Calculated properties

Sn at the Σ11 (113)[1-10] symmetric tilt grain boundary in fcc Rh, substituting for Rh 2.3 Å from the boundary plane, one solute atom per 0.84 nm² by DFT (r2SCAN) (remark: this method missed its lab check) → E_seg relative to a substitutional site in bulk Rh (negative if bound) 0.03 eV